First-principles data

formula  space group  system  theory  result
Sc4GeS2  R-3m  -  r2SCAN+rVV10  formation energy -1.4 eV per atom
Fe<sub>4</sub>Pt<sub>5</sub>  I4/mmm, #139  -  r2SCAN  volume 14 Å³ per atom
Ta<sub>4</sub>W<sub>3</sub>Ru  Pmmm, #47  (111) face  r2SCAN  surface energy 3.4 J/m²
YPd<sub>2</sub>In  P6<sub>3</sub>/mmc, #194  -  r2SCAN  volume 20 Å³ per atom